Computed values

At the r2SCAN+rVV10//rev-vdW-DF2 level, CH<sub>2</sub>C(CH)O* dissociation to CH<sub>2</sub>C(C)O* + H* at the (10-11) surface of ruthenium (remark: the same calculation in rev-vdW-DF2 missed its lab check) shows an activation energy from the adsorbed reactant of 0.34 eV.
At the r2SCAN+rVV10//rev-vdW-DF2 level, CH<sub>2</sub>C(C)CH<sub>2</sub>* dissociation to CH<sub>2</sub>C(C)CH* + H* at the (111) surface of molybdenum (remark: the same calculation in rev-vdW-DF2 missed its lab check) shows an activation energy from the adsorbed reactant of 0.52 eV.